Computed values

* tetradymite-type Bi2Te2Se (R-3m), Si substituting for Bi, 1 in 14: HSE06+D3(BJ) computed energy gap between occupied and unoccupied states 0.000 eV
* ordered In0.75Ga0.25Sb (P-4m2, #115), Mg_Ga, 1 in 4: DFT (r2SCAN) computed energy gap between occupied and unoccupied states 0.000 eV